Compound; Space group; System; Method; Remark; ¹⁷⁷Hf A-tensor eigenvalue of smallest magnitude [MHz]; Principal component of A(¹⁷⁷Hf) with the second-largest magnitude [MHz]; Largest-magnitude principal value of the ¹⁷⁷Hf hyperfine tensor [MHz]
m-HfO2; -; complex of H at an interstitial site and an O vacancy, charge -2, spin 1/2, on the O site with 4 Hf at a mean 2.20 Å, about C1 symmetry, nucleus: Hf with 1 H at 1.96 Å and 6 O at 2.10 to 2.31 Å, 3.22 Å from the atom with the most spin; HSE; "hardly checked against measurements for such a metal; the orbital term is left out, and may be large; the isotropic part lacks core polarization"; 1.51; 9.28; 22.0
ordered Hf0.5Zr0.5O2; Pc; zirconium–oxygen divacancy, polar orthorhombic phase, Hf and Zr in alternate (001) planes, charge -3, spin 1/2, on the O site with 1 Hf and 2 Zr at a mean 2.11 Å, about C1 symmetry, nucleus: Hf with 7 O at 2.04 to 2.25 Å, 6.07 Å from the atom with the most spin; HSE; the isotropic part lacks core polarization; 9.19; 9.56; 10.1